DFT results

La2Ir3PtSn4 (P-4m2, no. 115) by r2SCAN meta-GGA → V/N 22 A^3/atom
ZrPd14In (P4/mmm, no. 123) by r2SCAN meta-GGA → V/N 15 A^3/atom
CuAs3O8 (C2/m, no. 12) by r2SCAN meta-GGA → V/N 13 A^3/atom
TiTaRhIr (I-4m2, no. 119) by r2SCAN meta-GGA → V/N 15 A^3/atom
Sc2ZrCo (Imm2, no. 44) by r2SCAN meta-GGA → V/N 20 A^3/atom
C16H16BFeP (P-1, no. 2) by r2SCAN+rVV10 → V/N 10 A^3/atom
Au2GeSb (Pmmn) by r2SCAN meta-GGA → V/N 22 A^3/atom
Sr2Cu3AgSb4 (P-4m2, no. 115) by r2SCAN meta-GGA → V/N 23 A^3/atom
BaAu6Si2 (P4/mmm, no. 123) by r2SCAN meta-GGA → V/N 20 A^3/atom
LaZnAl2 (Pnma) by r2SCAN meta-GGA → V/N 22 A^3/atom
Sr2Au8Bi (C2/m) by r2SCAN meta-GGA → V/N 22 A^3/atom
Sc4Ta2In3N3 (C2/c) by r2SCAN meta-GGA → V/N 16 A^3/atom
In9Sn2Bi (P4/mmm, no. 123) by r2SCAN meta-GGA → V/N 27 A^3/atom
AsP3 (Pm, no. 6) by r2SCAN+rVV10 → V/N 21 A^3/atom
LiSr3PtO6 (R-3c, no. 167) by r2SCAN meta-GGA → V/N 14 A^3/atom
Tl3Sc3PaS8 (R-3m, no. 166) by r2SCAN+rVV10 → V/N 25 A^3/atom